Simulation summary

Compound  Symmetry  System  Theory  Remark  Result
the aqueous cleavage of the Si-N bond of Si(NH2)(OH)2-NH2 (a cluster model of silicon nitride) by HF with H3PO4  -  3 further explicit waters, etchant at 1 mol/L, its parts already together, associative path  LC-ωPBE-D3(BJ)/SMD//B3LYP-D4  this method missed its lab check; ωB97M-V's Si-N barriers are far below those from measured etch rates  Gibbs energy barrier at 25 °C (largest rise from the reactants or any minimum reached first) 71.8 kJ/mol; log10 of the Eyring rate per bond in s⁻¹ (25 °C, 1 mol/L of preassociated etchant) 0.2
TS-4 in the hydrolysis of SiO₂ in pure water, modelled as Si-O bond cleavage in the Si(OH)₂F-OSiH₃ cluster  -  2 further explicit waters, in pure water, associative path; at this point: Si-O breaks  ωB97M-V/SMD//B3LYP-D4  -  Si-O Wiberg bond order (bond to the leaving group) 0.24; intrinsic atomic orbital charge on the central Si 1.95 e; intrinsic atomic orbital charge on the leaving O -0.87 e
amorphous In-Ga-Zn oxide (In:Ga:Zn = 5:1:6)  -  O atom (bonded to 2 In and 2 Zn; 3.36 Å from the defect) at an O vacancy with one H 2.6 Å away (charge -1; as H on metal; the missing O was bonded to 2 In and 2 Zn; the metals nearest to the vacant site are In at 1.6 Å, In at 1.9 Å, Zn at 2.6 Å, Zn at 2.7 Å and Zn at 2.9 Å)  DFT (r2SCAN)  not checked against measurements; a learned potential made the glass; it may ionize in a larger cell; metals trap two of the electrons, and in HSE06 such forms are almost never as stable as charge +1; without the cell's charged background, about 0.2 eV higher per unit of positive charge; with the core hole its sign may differ  initial-state O 1s binding-energy shift (relative to its element's mean in the defect-free film) -0.27 eV; initial-state O 1s binding-energy shift (relative to the same atom without the defect) -0.35 eV
amorphous In-Ga-Zn-O (In:Ga:Zn = 10:1:1)  -  O atom (bonded to 3 In and 1 Zn; 3.51 Å from the defect) at interstitial H (charge +1; as a hydroxyl; nearest metals Zn at 2.5 Å, In at 2.8 Å, In at 2.9 Å, In at 3.0 Å and In at 3.0 Å)  DFT (r2SCAN)  such values missed their lab check; a learned potential made the glass; the structure isn't a minimum in HSE06; includes a lasting rearrangement of the glass  quadrupole coupling C_Q of ¹⁷O 3.42 MHz; field-gradient asymmetry η 0.69
β-Si3N4(0001) with 6.0 OH and 6.0 NH per nm²  -  intact adsorbed ZrCl4, coverage 0.67 per nm²  r2SCAN on r2SCAN+rVV10 geometries  the surface is metastable, as it has a lower form; a bond of the surface opens  shift of the vacuum level by the adsorbate (relative to the adsorbate-free surface) 0.41 eV
[Cu(C₆H₅N₃)₂(H₂O)]⁺ cation in water  -  T-shaped, singlet, ligand bound by 2 ring N, protonated at ring N ×2; ligand, in any protonation state: benzotriazole  B3LYP-D4/C-PCM with no outer waters  -  shortest bond length from Cu to the ligand's ring N 1.915 Å; longest bond length from Cu to the ligand's ring N 1.924 Å; bond length from Cu to water 2.359 Å
atomic Cl adsorbed on Ru/Si-terminated CsCl-type RuSi(110) precovered with 14.4 Si per nm²  -  0.97 nm² cell  r2SCAN+rVV10//rev-vdW-DF2  the same calculation in rev-vdW-DF2 missed its lab check on clean surfaces; the surface itself rearranges  adsorption energy (negative if bound) -3.46 eV; change in adsorption energy from the clean surface (positive if weaker) -0.39 eV
amorphous Ga-Zn mixed oxide with a molar Ga-to-Zn ratio of 5:1  -  O atom (neighbours Ga at 1.78 Å (which has 4 O), Ga at 1.87 Å (5 O), Ga at 2.09 Å (6 O)), quenched sample no. 7, free of defects, convolved with a 1 eV broadening function, energies calibrated on the observed peak of ZnO  r2SCAN with a full core hole  such values missed their lab check; a learned potential made the glass  onset of the O K-edge absorption (where the cross-section reaches 0.25 Mb) 532.51 eV; centroid of the O K-edge absorption (over 528 to 548 eV) 538.94 eV; peak energy of the O K-edge absorption (1st of 3 peaks) 534.6 eV; peak energy of the O K-edge absorption (2nd of 3 peaks) 539.7 eV; peak energy of the O K-edge absorption (3rd of 3 peaks) 541.9 eV
WO3  P21/c  interstitial Ru  r2SCAN with HSE06 band edges  a lower state may be missing; an unsure finite-size correction; such peaks were too low in GaN  emission peak if radiative (hole capture at charge +4) 0.80 eV
hydroxylated Y₂O₃ (bixbyite) (111), 3.1 bridging OH/nm^2  -  reaction O-H* + ZnEt2 → O-ZnEt* + C2H6 (first ligand exchange), lateral cell area of 1.94 nm²  rev-vdW-DF2//r2SCAN+rVV10  r2SCAN+rVV10 missed its lab check on barriers  activation barrier (from the adsorbed state) 0.93 eV; transition-state energy (relative to the separated reactants) -0.10 eV; reverse barrier (from the adsorbed products) 1.13 eV; overall barrier (largest rise from any state to a later one, desorption included) 0.93 eV
clean Ge(111) 2×2 surface with Ge adatoms  -  reaction PH2C(CH3)3(g) → PH2* + C(CH3)3* (dissociative adsorption; PH2 goes to the Ge rest atom and C(CH3)3 to the Ge adatom) at an adatom and the nearest rest atom (bare Ge and bare Ge), lateral cell area of 1.66 nm²  transition-state theory on r2SCAN+rVV10  this method missed its lab check on barriers  log10 of the rate constant of crossing the barrier in s⁻¹ (from the adsorbed state, 300 °C) -0.1; log10 of the rate constant of crossing the barrier in s⁻¹ (from the adsorbed state, 400 °C) 1.8; log10 of the rate constant of crossing the barrier in s⁻¹ (from the adsorbed state, 500 °C) 3.2
reaction Me-amd* → CH3NC(CH3)NCH2* + H* on Sc/Si-terminated ScSi(010) (axes c < a < b)  -  Me-amd: N,N'-dimethylacetamidinate  rev-vdW-DF2  this method missed its lab check  activation barrier from the adsorbed reactant 1.42 eV
amorphous Ga-Zn mixed oxide with a molar Ga-to-Zn ratio of 1:1  -  O atom (neighbours Ga at 1.82 Å (which has 4 O), Zn at 2.01 Å (3 O), Zn at 2.07 Å (4 O), Ga at 2.10 Å (5 O); 2.61 Å from the defect) at an O vacancy with one H 2.2 Å away (charge -1; as H on metal; the missing O was bonded to 1 Ga and 3 Zn; the metals nearest to the vacant site are Zn at 1.5 Å, Zn at 1.9 Å, Zn at 2.1 Å, Ga at 2.3 Å and Ga at 3.4 Å)  DFT (r2SCAN)  such values missed their lab check; a learned potential made the glass; the structure isn't a minimum in HSE06; metals trap two of the electrons  quadrupole coupling C_Q of ¹⁷O -3.83 MHz; field-gradient asymmetry η 0.04
adsorbate-free Pt(111) surface  -  ordered monolayer of the amine C10H6F17N (R-NH2 → RNH2*, R = 1H,1H,2H,2H-perfluorodecyl), 3 molecules/nm², 1 per cell  BEEF-vdW on rev-vdW-DF2 geometries  not checked against measurements  reaction energy per molecule (from the uncoated surface and the gas, negative if favourable) -1.45 eV; work function of the uncoated surface 5.92 eV
amorphous Ga-Zn mixed oxide with a molar Ga-to-Zn ratio of 2:1  -  Ga atom (neighbours O at 1.84, 1.85 and 1.97 Å; H at 1.56 Å; nearest metal Zn at 3.06 Å; 1.56 Å from the defect) at interstitial H (charge -1; as H on metal; nearest metals Ga at 1.6 Å, Ga at 2.0 Å, Ga at 2.5 Å, Ga at 3.1 Å and Zn at 3.4 Å)  HSE06 on r2SCAN geometries  such values missed their lab check; a learned potential made the glass; usually not the lowest form at this charge; the sign means little, as η is near 1  quadrupole coupling C_Q of ⁷¹Ga 18.9 MHz; field-gradient asymmetry η 0.93
a 5-atom Co cluster on bare rutile TiO2(110)  -  lowest flat-lying form  r2SCAN+rVV10  depends on the slab's thickness  shortest Co-Co distance within the cluster 2.28 Å; shortest distance to a surface O atom 1.95 Å; net Bader charge on the cluster 1.70 e; net Hirshfeld spin moment on the cluster 10.3 μB; adhesion energy against the free cluster frozen in this shape (positive if bound) 7.23 eV
zincblende GaAs  -  O replacing As paired with B replacing Ga, charge state 0, total spin 1/2, approximate point group C3v  DD-PBE0 on HSE06 geometries  this charge is never the stable one  net spin on all the As atoms 0.17 electrons; net spin on all the B atoms 0.54 electrons; net spin on all the Ga atoms 0.26 electrons; net spin on all the O atoms 0.03 electrons
rutile GeO₂  -  Zn replacing Ge, charge +1, spin 3/2, about C2h symmetry, nucleus: Ge with 6 O at 1.82 to 1.93 Å, 1.93 Å from the atom with the most spin, mean of 2 alike  hybrid DFT (HSE06)  the isotropic part lacks core polarization  principal ⁷³Ge hyperfine value (smallest in size) 4.70 MHz; principal ⁷³Ge hyperfine value (middle in size) 4.91 MHz; principal ⁷³Ge hyperfine value (largest in size) 5.06 MHz
amorphous SiO₂ (densified) containing one interstitial Ni atom  -  q = 0, ensemble mean over amorphous models, lowest-energy site in each  r2SCAN+rVV10 on r2SCAN geometries  not checked against measurements; the glass is a bond-switching model  solution energy (against bulk Ni) 2.84 eV; solution energy (against a free Ni atom) -2.00 eV
reaction Rh(EtCp)(cod)* → Rh(cyclo[CH2CH2CHCHCH2CHCHCH])(EtCp)* + H* on Rh(211) precovered with 7.9 O per nm²  -  1.78 nm² cell, cod: 1,5-cyclooctadiene  harmonic transition-state theory on r2SCAN+rVV10//rev-vdW-DF2  the same calculation in rev-vdW-DF2 missed its lab check on clean surfaces' barriers; the layer rearranges into a higher form than its reference, and a lower one may exist; the slab's lower magnetic state isn't used; may be too fast, as any rise to the separated fragments isn't counted  log10 of the forward rate constant in s⁻¹ (200 °C) 5.2; log10 of the forward rate constant in s⁻¹ (300 °C) 6.3; log10 of the forward rate constant in s⁻¹ (400 °C) 7.2; log10 of the reaction probability per collision from the gas (300 °C, if the layer doesn't block it) 0.0
GaN(10-10), with one NH2 on each top Ga and one H on each top N  -  band of the bend of NH bonded to Ga and Si (the higher in wavenumber of 2 such; one mode per cell) at the reacting site after the step N-H* + SiMe3(NMe2) → N-SiMe3* + HNMe2, 1.0 nm² cell  r2SCAN+rVV10  the product may have lower forms  harmonic wavenumber 1179 cm-1
CH₃CCH₃ on the Al/Cu-terminated η2-CuAl(001) surface, with a the longest and b the shortest cell axis  -  -  RPBE//rev-vdW-DF2  the same calculation in rev-vdW-DF2 missed its lab check  formation energy (against CH4(g) and H2(g)) 2.98 eV
bare W(110) slab  -  C atom (in CH3; bonded to 3 H, and to 3 W of the surface) of reacted AlMe2(OiPr) (split into C4H10AlO (on W) and CH3 (on W)), θ = 0.88 nm⁻²  r2SCAN ΔSCF on r2SCAN+rVV10 geometries  not checked against measurements; other products may be lower  core-level C 1s binding-energy shift (relative to C bonded to 3 H and Al in gaseous AlMe2(OiPr), after adding the adsorbate-free surface's work function) -0.27 eV
BiSbTe₃  P2/m, #10  Mo replacing Bi, atomically ordered alloy  DD-RSH-CAM  this method missed its lab check  only stable charge 0.00 e